Simulation summary

When I4/mmm WSi2(001) on Pa-3 MgSe2(100) is calculated with r²SCAN+rVV10 (remark: this method failed a lab check: work of separation), the work of separation is 1.14 J/m². When Pbcn V2C(010) on Cmc21 Si2N2O(010) is calculated with r²SCAN+rVV10, the shortest distance across is 1.84 Å and the interface dipole is -0.52 eV. When cubic LuMg (110)/tetragonal Si₃Ge (112) [diamond structure (110)] is calculated with r²SCAN+rVV10 with HSE06 band edges (remark: this method failed a lab check: a barrier's change between two metals on one substrate), the electron barrier is 0.28 eV and the hole barrier is 0.54 eV. We ran DFT-r2SCAN on Ti2Ga on GaN(000-1) and found that its interface energy is -0.75 J/m². When cubic CdS (110) covered by tetragonal CdSnAs₂ (110) is calculated with r²SCAN+rVV10 (remark: not checked against measurements), the valence offset (film less substrate) is 1.14 eV and the conduction offset (film less substrate) is -0.37 eV. When amorphous Zr0.8Ta0.2O2.1 on monolayer WS2 is calculated with dielectric-dependent PBE0 (remark: a learned potential made the glass; this method failed its lab check), the theoretical insulator gap is 5.549 eV. When cubic Fe (100)/half-Heusler HoNiSb (100) is calculated with r²SCAN+rVV10, the shortest distance across is 2.38 Å and the interface dipole is 0.27 eV. We ran r²SCAN with hybrid band edges on an a-Si₀.₉Mg₀.₁O₁.₉/4H-SiC gate stack (remark: a learned potential made the glass) and found that its hole barrier is 2.784 eV. When the 2D heterostructure MoS₂/WS₂ is calculated with r²SCAN+rVV10 with HSE06 band edges, the electron barrier from the lower sheet into the upper is -0.356 eV. When crystalline Ru3Ti on amorphous HfO2 with 7 O/nm² between them is calculated with r²SCAN with HSE06 band edges (remark: a learned potential made the glass; doubtful), the hole barrier is 3.064 eV. When tetragonal Ta₅Ge₃ (110)/tetragonal InGaSb₂ (100) [zincblende (110)] is calculated with r²SCAN+rVV10, the shortest distance across is 2.53 Å and the interface dipole is -0.27 eV. We ran r²SCAN+rVV10 on hexagonal WB₂ (0001)/orthorhombic InGaN₂ (100) [wurtzite (11-20)] (remark: this method failed a lab check: work of separation) and found that its work of separation is 3.74 J/m².